First-principles data

* ordered Hf$_{1.5}$Zr$_{1.5}$CN$_{2}$ (space group #38): WC (remark: doubtful: it includes the strain energy of another functional's geometry) mixing energy relative to Zr$_{3}$CN$_{2}$ and Hf$_{3}$CN$_{2}$ in the I4/mmm structure 0.169 meV atom⁻¹